compound; symmetry; system; method; remark; result
bare Mo(110) surface; -; ordered monolayer of the alcohol C10H5F17O (R-OH → RO* + ½ H2, R = 1H,1H,2H,2H-perfluorodecyl), 1-molecule cell, 2.38 molecules/nm²; r2SCAN+rVV10 on rev-vdW-DF2 geometries; not checked against measurements; "reaction energy per molecule relative to the uncoated surface and gas-phase molecules (negative = favorable) -2.61 eV; surface work function prior to functionalisation 4.76 eV"
cubic Rh; #225; randomly distributed Br_Rh substitutional defects, 5.8 for every 100 atomic sites of the perfect crystal; PBEsol; -; "rms displacement u_rms of atoms from their lattice sites 0.08 Å; ε₁,max over all cells, relative to the perfect crystal at equal volume, ±2 points 0.1 %"